Simulation summary

wurtzite GaN, Fe(Ga)–V(Ga) complex, total spin moment of 3 μB in the +1 charge state and 2 μB in the 0 charge state; HISS (remark: the spin is unsure; may be a broken-symmetry spin state; the carrier's state changes on the way, so the curve is extrapolated; the carrier changes its orbital on the way; from an extrapolated curve; such barriers missed their lab check, and real ones can be far lower); classical capture barrier from the configuration-coordinate curves (electron capture at charge +1): 1.97 eV
polar orthorhombic HfO₂ (space group 29) with cation-site Be at 3.12% and compensating O vacancies on 1.56% of the O sublattice, (001) film, equibiaxial strain +2%, one SQS realization, cell contents Hf₃₁BeO₆₃; r2SCAN (remark: not checked against measurements); computed band gap (counting any defect levels): 4.26 eV
hydroxylated α-Al₂O₃(0001) termination with 15.3 μ-OH/nm², C atom (bonded to 2 H, O and C; C-O 1.40 Å, C-C 1.52 Å) of intact adsorbed Ti(OEt)4, θ = 0.73 nm⁻²; PBEsol ΔSCF on r2SCAN+rVV10 geometries (remark: not checked against measurements); core-level C 1s binding-energy shift (relative to C bonded to 2 H, O and C in gaseous Ti(OEt)4): -0.20 eV
ruthenium(0001) carrying a quarter monolayer of oxygen in hcp hollows, (2×2), band of the Ru-O stretch of O bonded to Hf and three Ru (3 modes per cell) at the reacting site after the step Hf(NMe2)4 → Hf(NMe2)3* + NMe2*, slab model with a cell area of 1.0 nm²; PBEsol (remark: the product may have lower forms); mean length of the stretching bonds: 2.082 Å